Compound, Space group, Functional, Result
monoclinic Cr3PdSi6, C2/m, DFT (PBE), magnetic moment 0.00 Bohr magnetons per atom
trigonal Al3AsP2, P3m1, PBEsol+D3(BJ), directionally averaged hole effective mass (harmonic mean) 0.314 m_e